DFT (PBEsol) predicts that vanadium (V, which isn't a vacancy) on Cu's site in Cu [Fm-3m] (remark: this method missed its lab check) has a change in defect formation energy at -1.5% volumetric strain under hydrostatic deformation of 48 meV, a change in defect formation energy at +1.5% volumetric strain under hydrostatic deformation of -46 meV, a formation energy shift under -2% in-plane biaxial strain on (111) of 73 meV, a formation energy shift under +2% in-plane biaxial strain on (111) of -84 meV, a strain-induced shift in formation energy, uniaxial stress along [100], ε = -1% of 3 meV and a strain-induced shift in formation energy, uniaxial stress along [100], ε = +1% of -8 meV.